According to r2SCAN+U shifted to the HSE06 gap, Ca2VWO6 (I4/m) has a zero-frequency electronic refractive index of 2.58, an ion-clamped dielectric constant of 6.70, a real part of the complex refractive index at 589 nm of 3.79, a long-wavelength Δn of 0.358, a birefringence value (Δn) at λ = 589 nm of 2.767 and a direct optical absorption onset E$_{onset}$ at 1 μm⁻¹ of 1.32 eV. According to HSE, Ti on Mo's site in 2H-MoS2 (P63/mmc) has a zero-phonon line for hole capture in charge state -2 of 0.78 eV, an E$_{rel}$ (h⁺ capture at q = -2) of 0.02 eV, a PL peak position for radiative hole capture by the -2 charge state of 0.77 eV and an emission linewidth at 300 K for hole capture by the -2 charge state of 0.07 eV. At the HSE06 + spin-orbit coupling level, hole carriers in ordered Bi$_{2}$Te$_{1.5}$S$_{1.5}$ (R3m) shows a maximum S²σ/τ at 300 K of 3.0 ×10¹⁰ W/(m K² s), a maximum S²σ/τ at 600 K of 10 ×10¹⁰ W/(m K² s) and a maximum S²σ/τ at 900 K of 19 ×10¹⁰ W/(m K² s). According to r2SCAN+rVV10, Pb$_{2}$InNpBr$_{8}$ (P2/m) has a Np local moment of 3.75 Bohr magnetons.